{"formula": "Sc4FeSeS2", "sg": "P2/m", "xc": "DFT-PBEsol", "Debye temperature from elastic wave velocities [K]": 436.7}
{"formula": "orthorhombic Ca2CdO3", "sg": "Immm, No. 71", "xc": "DFT (r2SCAN)", "Debye temperature from elastic wave velocities [K]": 521.5}
{"formula": "tetragonal InZrN2", "sg": "P4/mmm, No. 123", "case": "using the YZrN2 cell parameters", "xc": "DFT-PBEsol", "Debye temperature from elastic wave velocities [K]": 435.6}
{"formula": "trigonal Li3AcAs2", "sg": "P-3m1, No. 164", "xc": "DFT-PBEsol", "Debye temperature from elastic wave velocities [K]": 320.5}
{"formula": "GeSiO4", "sg": "Cmmm", "xc": "DFT (r2SCAN)", "Debye temperature from elastic wave velocities [K]": 945.5}
{"formula": "orthorhombic NbMo5", "sg": "Cmmm, No. 65", "xc": "DFT (r2SCAN)", "Debye temperature from elastic wave velocities [K]": 446.1}
{"formula": "orthorhombic Nb6W5Ni", "sg": "Immm, No. 71", "xc": "DFT-PBEsol", "Debye temperature from elastic wave velocities [K]": 352.6}
{"formula": "orthorhombic Y3Lu3Al2N", "sg": "Fmm2, No. 42", "xc": "DFT (r2SCAN)", "Debye temperature from elastic wave velocities [K]": 303.9}
{"formula": "cubic FeIn4", "sg": "Im-3m, No. 229", "xc": "optB86b-vdW", "remark": "doubtful", "Debye temperature from elastic wave velocities [K]": 256.7}
{"formula": "orthorhombic V3Ga3Al2", "sg": "Pmmm, No. 47", "xc": "DFT (r2SCAN)", "Debye temperature from elastic wave velocities [K]": 472.4}
{"formula": "MnIrNiAl", "sg": "Pmmm", "xc": "DFT (LDA)", "Debye temperature from elastic wave velocities [K]": 397.0}
{"formula": "tetragonal TiNi2Zn", "sg": "P4/mmm, No. 123", "xc": "rVV10", "Debye temperature from elastic wave velocities [K]": 357.5}